DFT results

- Pt$_5$Cu$_3$ (P1), neutral Pt antisite on the Cu site (Pt$_\text{Cu}$) (site 1 of 3), 24 atoms per supercell: GGA-PBEsol DOS within ~0.4 eV of E$_F$ 0.946 states/eV per atom
- CoNi5Cu4 (P4/mmm): MACE-MPA-0 (machine-learned potential) Hill-averaged shear modulus G$_H$ 76.02 GPa, polycrystalline Young's modulus (Hill) 197.8 GPa, second-order elastic constant C$_{11}$ 294.3 GPa, second-order elastic constant C$_{12}$ 67.16 GPa, second-order elastic constant C$_{13}$ 133.8 GPa, second-order elastic constant C$_{33}$ 232.9 GPa
- Ba$_3$MgLa$_3$Se$_8$ (R$\bar{3}$m), neutral La antisite on the Ba site (La$_\text{Ba}$), pure-element reservoirs, 30-atom supercell: r²SCAN formation enthalpy 0.40 eV
- VNi(101) (P4/nmm), film 10.3 angstroms in thickness: HSE DOS within ~0.2 eV of E$_F$ 0.553 states/eV per atom